Computed values

In$_{4}$AlP$_{3}$As$_{2}$ (space group Cm, no. 8)
functional: MACE-MPA-0 (machine-learned potential)
remark: without LO-TO splitting
top optical phonon: 395 cm⁻¹

TiVGeSi$_{3}$ (space group C2, no. 5)
functional: PET-OMAD-S (machine-learned potential)
remark: without LO-TO splitting
top optical phonon: 426 cm⁻¹

VNiF (space group R3m, no. 160)
functional: PBE
remark: without LO-TO splitting
top optical phonon: 458 cm⁻¹

CoB4 (space group Pnnm)
functional: PBEsol
remark: without LO-TO splitting
top optical phonon: 916 cm⁻¹

Au2AgSn (space group P-6m2)
functional: LDA
remark: without LO-TO splitting
top optical phonon: 180 cm⁻¹

In3GaSe3S (space group Pm)
functional: PBE+D3(BJ)
remark: without LO-TO splitting
top optical phonon: 293 cm⁻¹

Ni2AlBi (space group Pmn21)
functional: PET-OMat-S (machine-learned potential)
remark: without LO-TO splitting
top optical phonon: 312 cm⁻¹

PtCuAl4 (space group P4/mmm)
functional: PBE
remark: without LO-TO splitting
top optical phonon: 312 cm⁻¹

PdNiGeSi (space group Pmc21)
functional: LDA
remark: without LO-TO splitting
top optical phonon: 380 cm⁻¹

K$_{4}$SeTe (space group R-3m, no. 166)
functional: PBEsol
remark: without LO-TO splitting
top optical phonon: 127 cm⁻¹

Fe$_{2}$SeTe (space group P-6m2, no. 187)
functional: PET-OMat-S (machine-learned potential)
remark: without LO-TO splitting
top optical phonon: 168 cm⁻¹

YVSi$_{2}$ (space group Pmc2$_{1}$, no. 26)
functional: SevenNet-l3i5 (machine-learned potential)
remark: without LO-TO splitting
top optical phonon: 423 cm⁻¹

InAlO$_{3}$ (space group C2/m, no. 12)
functional: SevenNet-0+D3(BJ) (machine-learned potential)
remark: without LO-TO splitting
top optical phonon: 764 cm⁻¹

Hf2ZrS2Se4 (space group Cm)
functional: MACE-MPA-0+D3(BJ) (machine-learned potential)
remark: without LO-TO splitting
top optical phonon: 299 cm⁻¹

In$_{5}$GaSe$_{6}$ (space group Cm, no. 8)
functional: PET-MAD-S 1.6+D3(BJ) (machine-learned potential)
remark: without LO-TO splitting
top optical phonon: 260 cm⁻¹

YScInN3 (space group I4mm)
functional: PBE
remark: without LO-TO splitting
top optical phonon: 567 cm⁻¹